Calculated properties

## monoclinic HfO2, pair made of Al incorporated on the Hf sublattice and an O-site vacancy, charge 0, spin 1/2, on the O site with 3 Hf at a mean 2.08 Å, about C1 symmetry, nucleus: O with 1 Al at 1.91 Å and 2 Hf at 2.03 to 2.05 Å, 3.69 Å from the atom with the most spin
r2SCAN on HSE06 geometries results
quadrupole coupling eQVzz/h of ¹⁷O: 0.62 MHz
net spin on the atom (in its Voronoi cell): 0.040 electrons

## an isolated pair of neutral H and Y atoms, lowest electronic state found, positive if the Y end is positive
scalar-relativistic r2SCAN results
dipole moment (0.05 Å apart): 0.24 D
dipole moment (0.07 Å apart): 0.12 D
dipole moment (0.1 Å apart): -0.08 D
dipole moment (0.125 Å apart): -0.19 D
dipole moment (0.15 Å apart): -0.24 D
dipole moment (0.2 Å apart): -0.22 D

## electron-attachment-induced cleavage of vapor-phase CHFClI into neutral CHClI and the atomic fluorine anion
B2GP-PLYP-D3(BJ)//ωB97X-D3(BJ) results
remark: not checked against measurements
thermochemical threshold energy at 0 K: 1.09 eV

## rhombohedral ZnInGaO4 (space group #160), La incorporated on the Zn sublattice
HSE06 hybrid DFT results
remark: a further charge may be stable; this method missed its lab check
highest stable charge: 1 e
lowest stable charge: 0.00 e

## reaction Ta(N(CH3)2)2N* → Ta(N(CH3)2)2* + N* on N-terminated ε-TaN(10-11)
r2SCAN+rVV10//rev-vdW-DF2 results
remark: this method puts whole depositions too far uphill
reaction energy (each species adsorbed separately): 1.38 eV

## hydroxylated α-Al2O3(0001) surface with 15.3 bridging OH groups per nm², band of the bend of OH bonded to two Al and Hf (mixed with the rock of CH3 bonded to O; the highest in wavenumber of 3 such; one mode per cell) at the reacting site after the step O-H* + Hf(MeCp)2Me(OMe) → O-Hf(MeCp)2(OMe)* + CH4, cell area 1.4 nm²
r2SCAN+rVV10 results
remark: such values missed their lab check in r2SCAN+rVV10; the product may have lower forms
harmonic wavenumber: 1154 cm-1

## atomic N adsorbed on bare α-quartz SiO2(0001), closed by siloxane bridges, coverage 0.70 per nm²
r2SCAN+rVV10 results
remark: at best metastable, as a reacted form is lower in r2SCAN+rVV10
shortest nonbonded distance from adsorbate N to surface O: 3.22 Å

## cubic InP (space group #216), Ga_In at the (111) CTB, rotation twin, q = 0
r2SCAN (VASP) results
Bader charge of Ga (on the site nearest the fault plane): 0.9 e
shortest Ga-P distance (on the site nearest the fault plane): 2.408 Å
displacement of Ga off its site (on the site nearest the fault plane): 0.00 Å
Bader charge of Ga (far from the fault): 0.9 e
shortest Ga-P distance (far from the fault): 2.407 Å
displacement of Ga off its site (far from the fault): 0.00 Å

## adsorbed MoOCl2 on Mo(110) with preadsorbed O at 6.2 atoms/nm², surface cell area 1.12 nm²
RPBE//rev-vdW-DF2 results
remark: the same calculation in rev-vdW-DF2 missed its lab check on clean surfaces; the layer rearranges into a higher form than its reference, and a lower one may exist; an adsorbed state may be short-lived
adsorption energy (negative if bound): -1.97 eV
change in adsorption energy from the clean surface (positive if weaker): 1.35 eV

## cubic Rh (space group #225), free-standing (111) slab, 3.08 nm thick,, 14-layer slab at 300 K, current in the [10-1] direction, from site projections within atomic spheres
r2SCAN meta-GGA results
remark: magnetic here, unlike the bulk, perhaps spuriously; functionals differ widely on its moments
share of the ballistic conductance carried by surface states (over 75% of their weight within 5 Å of the surface): 4 %

## reaction Al(acac)(CH3)2* → Al(acac)(CH3)* + CH3* on Al-terminated θ-CuAl2(001), acac: acetylacetonate
harmonic transition-state theory on optB88-vdW//rev-vdW-DF2 results
remark: the same calculation in rev-vdW-DF2 missed its lab check on barriers
log10 of the forward rate constant in s⁻¹ (200 °C): 6.8
log10 of the forward rate constant in s⁻¹ (300 °C): 7.8
log10 of the forward rate constant in s⁻¹ (400 °C): 8.5
log10 of the backward rate constant in s⁻¹ (300 °C, per site at unit coverages): 5.7
log10 of the reaction probability per collision from the gas (300 °C): 0.0

## breaking of the Si–C bond in Si(OH)3-CH2SiH3 (model cluster for SiC or SiCO) by aqueous HF, extra explicit H2O: 2, etchant: 1 mol/L, mechanism: dissociative
B3LYP-D4/C-PCM results
remark: this method missed its lab check
Gibbs energy rise at 25 °C (between the two points that set ωB97M-V's barrier): 161.8 kJ/mol